First-principles data

[r2SCAN] PaPtSi (I41md, no. 109): formation energy = -1.04 eV/atom
[PBE] M-yttrium orthoniobate: formation energy = -3.17 eV/atom
[r2SCAN] Y3Ni2 (C2/m, no. 12): formation energy = -0.30 eV/atom
[r2SCAN] Y2MnPd3Si4 (P-4m2, no. 115): formation energy = -0.90 eV/atom
[r2SCAN] FeCo7 (R-3m, no. 166): formation energy = 0.02 eV/atom
[r2SCAN] Cs3CuBr2F3 (P2/m, no. 10): formation energy = -2.17 eV/atom
[r2SCAN+rVV10] ordered CsSn0.5Ge0.5Cl3 (Fm-3m, no. 225): formation energy = -1.64 eV/atom
[r2SCAN] Gd2Pt3AuGe4 (P-4m2, no. 115): formation energy = -0.84 eV/atom